{"formula": "CuNiScMg", "sg": "F-43m", "case": "Hf_Sc, 1 in 8", "xc": "LDA", "remark": "doubtful: it includes the strain energy of another functional's geometry", "substitution energy [eV]": -0.07}